Computed values

compound  symmetry  case  theory  remark  result
GeO4Si(100) surface  P-421m, No. 113  8.6 Å film  r²SCAN  -  theoretical bandgap energy 3.68 eV
monoclinic AlGaO3(100) surface  -  5.9 Å film  PET-OMat-S+D3(BJ) (machine-learned potential)  -  surface formation energy 0.67 J m⁻²
Ni2Al5  R-3m  -  EAM (force field)  without LO-TO splitting  highest phonon wavenumber at q = 0 (without LO–TO splitting) 350 cm⁻¹
HfTiZr2O8  C222  -  GGA-PBEsol  doubtful: it includes the strain energy of another functional's geometry  mixing energy relative to HfZrO4 and TiZrO4 in the I-4m2 structure 3.625 meV per atom
cupric oxide(101) surface  P42/mmc, No. 131  7.7 Å film  GGA-PBEsol  doubtful: it includes the strain energy of another functional's geometry  surface formation energy 0.83 J m⁻²
BiSbSe3  Cm, No. 8  atomically thin sheet, 1 layer  PBE+D3(BJ)  -  energy of cleavage 0.41 J m⁻²
Hf5ZrC6  C2/m  neutral Hf vacancy (site 1 of 3), 24-atom cell, from the pure elements  LAK  doubtful: it includes the strain energy of another functional's geometry  E_f 9.83 eV
HfN2Ti(110) surface  P4/mmm, No. 123  4.4 Å film  GGA-PBEsol  -  theoretical bandgap energy 0.00 eV